{"compound": "LaNiAgSi2", "space_group": "P4/nmm", "system": "(100) surface, 6.3 Å film", "method": "LDA", "theoretical band gap [eV]": 0.0}
{"compound": "AgAu8In2", "space_group": "Immm, orthorhombic", "method": "optPBE-vdW", "electronic density of states near the Fermi level (within about 0.4 eV) [states/eV per atom]": 0.331}
{"compound": "BiCu3Sn2", "space_group": "P63/mmc, hexagonal", "method": "HISS", "theoretical band gap [eV]": 0.0}
{"compound": "CoCu2Ni(11-20) slab", "space_group": "R3m, rhombohedral", "system": "5.0 Å film", "method": "LDA", "remark": "doubtful: it includes the strain energy of another functional's geometry", "surface energy σ [J m-2]": 3.0}
{"compound": "AgZn2Zr3", "space_group": "P4/mmm, tetragonal", "system": "vanadium substituting for Zr (13-fold site), 1 in 12", "method": "PBEsol", "length of lattice vector a [Å]": 3.028, "c-axis lattice parameter [Å]": 11.71, "average distance from the impurity site to the 13 nearest atoms [Å]": 2.962, "relative change in volume per atom [%]": -2.203}
{"compound": "Ga3In5S3Se5", "space_group": "P3m1, trigonal", "system": "Sb substituting for S (site 1 of 3), 1 in 9", "method": "HISS", "theoretical largest spacing between adjacent energy levels near the Fermi level [eV]": 0.700, "theoretical ε(lowest unoccupied) − ε(highest occupied) [eV]": 0.538, "M_tot per cell [μ_B]": 1, "largest local spin magnetic moment μ_spin [μ_B]": 0.279}
{"compound": "C5MoTi2Zr2", "space_group": "R3m, rhombohedral", "method": "SG4", "electronic density of states near the Fermi level (within about 0.4 eV) [states/eV per atom]": 0.274}
{"compound": "cubic AsB(110) slab", "system": "11.8 Å film", "method": "r²SCAN", "VBM depth below vacuum [eV]": 5.3}
{"compound": "BiIn2NiPd(11-20) slab", "space_group": "P3m1, trigonal", "system": "8.9 Å film", "method": "HSE06", "remark": "doubtful: it includes the strain energy of another functional's geometry", "surface energy σ [J m-2]": 0.7}
{"compound": "Cr6GeNbSn5", "space_group": "P-6m2, hexagonal", "method": "r²SCAN", "formation energy [eV per atom]": 0.3}
{"compound": "ordered Cd0.8Hg0.2Se(100) slab", "space_group": "I-4m2, tetragonal", "system": "6.5 Å film", "method": "HSEsol", "theoretical smallest valence-to-conduction band gap at the same k-point [eV]": 1.984}
{"compound": "As2GdNi4(001) slab", "space_group": "P42/mnm, tetragonal", "system": "9.3 Å film", "method": "HSE12s", "theoretical band gap [eV]": 0.0}